Computed values

r2SCAN ΔSCF on HSE06+D3(BJ) geometries run on amorphous SiO2 film on a monolayer of MoS2, S atom (bonded to 3 Mo at 2.37 to 2.38 Å; 2.8 Å from the defect's centre; 1.5 Å into the monolayer MoS2 from the interface) at an S vacancy with added 2 F (charge -1; spin moment 1 μB; 0.7 Å into the monolayer MoS2 from the interface) in a stack (remark: atoms' shifts narrowly missed their lab check; one small model of the interface; the mean of any spin-split line; includes a wider rearrangement of the stack; atoms move off their sites) finished: core-level S 2p binding-energy shift (relative to the same atom without the defect) = -0.33 eV
r2SCAN ΔSCF on HSE06+D3(BJ) geometries run on amorphous HfO2 on monolayer MoS2, S atom (bonded to 3 Mo at 2.35 to 2.36 Å; 3.2 Å from the defect's centre; 1.5 Å into the monolayer MoS2 from the other interface) at an S vacancy (charge 0; 1.5 Å into the monolayer MoS2 from the interface) in a stack (remark: atoms' shifts narrowly missed their lab check; one small model of the interface) finished: core-level S 2p binding-energy shift (relative to the mean line inside the monolayer MoS2 without the defect) = -0.14 eV
r2SCAN ΔSCF run on 2H-molybdenum disulphide (P63/mmc), defect pair of a P substitutional on S and a Re substitutional on Mo, 2H polytype, at the measured lattice, charge 0, atom: S with 1 Re at 2.38 Å and 2 Mo at 2.40 to 2.41 Å, 2.4 Å from the defect (remark: such values missed their lab check, which had only other elements) finished: core-level S 2p binding-energy shift (relative to the perfect crystal) = 0.27 eV, initial-state part of the S 2p shift (relative to the perfect crystal) = 0.27 eV, final-state (screening) part of the S 2p shift (relative to the perfect crystal) = 0.00 eV
PBEsol ΔSCF on r2SCAN geometries run on 4H-silicon carbide, defect pair of a Ga substitutional on Si and a S substitutional on C, 4H polytype, charge +1, on the Si site with 4 C at 1.89 to 1.90 Å and the C site with 4 Si at 1.89 Å, atom: S with 3 Si at 2.15 to 2.17 Å and 1 Ga at 2.27 Å, part of the defect (remark: such values missed their lab check, which had only other elements) finished: core-level S 2p binding-energy shift (relative to S on C's site at charge +2) = -0.72 eV
r2SCAN ΔSCF run on zinc-blende ZnS (F-43m), Na on Zn's site next to a vacancy of Zn, charge -1, atom: S with 1 S at 2.11 Å, 2 Zn at 2.40 Å and 1 Na at 2.61 Å, 2.0 Å from the defect (remark: such values missed their lab check, which had only other elements) finished: core-level S 2p binding-energy shift (relative to the perfect crystal) = 0.46 eV, initial-state part of the S 2p shift (relative to the perfect crystal) = 0.39 eV, final-state (screening) part of the S 2p shift (relative to the perfect crystal) = 0.07 eV
r2SCAN ΔSCF run on monoclinic HfO2 (P21/c), Lu on Hf's site next to S on O's site, charge +3, on the O site with 3 Hf at 2.04 to 2.14 Å, atom: S with 2 O at 1.58 to 1.61 Å, 3 Hf at 2.44 to 3.08 Å and 1 Lu at 2.79 Å, part of the defect (remark: such values missed their lab check, which had only other elements) finished: core-level S 2p binding-energy shift (relative to S on O's site at charge 0) = 6.13 eV, initial-state part of the S 2p shift (relative to S on O's site at charge 0) = 5.85 eV, final-state (screening) part of the S 2p shift (relative to S on O's site at charge 0) = 0.28 eV
PBEsol ΔSCF on r2SCAN geometries run on C (Fd-3m), S on C's site next to S on C's site, charge +2, atom: S with 3 C at 1.66 Å and 1 S at 2.22 Å, part of the defect (remark: such values missed their lab check, which had only other elements; one k-point can split like atoms by about 0.3 eV) finished: core-level S 2p binding-energy shift (relative to S on C's site at charge +2) = -3.18 eV
PBEsol ΔSCF on r2SCAN geometries run on monoclinic gallium(III) oxide, defect pair of a Li substitutional on Ga and a S substitutional on O, charge +2, on the Ga site with 6 O at 1.94 to 2.07 Å and the O site with 4 Ga at 1.87 to 2.07 Å, atom: S with 2 O at 1.60 Å, 1 Li at 2.30 Å and 1 Ga at 2.41 Å, part of the defect (remark: such values missed their lab check, which had only other elements) finished: core-level S 2p binding-energy shift (relative to S on O's site at charge 0) = 4.82 eV
r2SCAN ΔSCF run on CuAu-I ordered In0.5Ga0.5As (P-4m2), defect pair of a S substitutional on As and H at an interstitial site, In and Ga in alternate (001) planes (the real alloy is mostly random), charge 0, atom: S with 1 Ga at 2.36 Å and 2 In at 2.57 Å, part of the defect (remark: such values missed their lab check, which had only other elements; one k-point can split like atoms by about 0.3 eV) finished: core-level S 2p binding-energy shift (relative to S on As's site at charge +1) = -0.71 eV, initial-state part of the S 2p shift (relative to S on As's site at charge +1) = -0.84 eV, final-state (screening) part of the S 2p shift (relative to S on As's site at charge +1) = 0.13 eV
r2SCAN ΔSCF run on diamond-cubic germanium, defect pair of substitutional Bi and substitutional S, at the measured lattice, charge +1, atom: S with 3 Ge at 2.40 Å, part of the defect (remark: such values missed their lab check, which had only other elements; one k-point can split like atoms by about 0.3 eV) finished: core-level S 2p binding-energy shift (relative to S on Ge's site at charge 0) = 0.15 eV, initial-state part of the S 2p shift (relative to S on Ge's site at charge 0) = 0.14 eV, final-state (screening) part of the S 2p shift (relative to S on Ge's site at charge 0) = 0.01 eV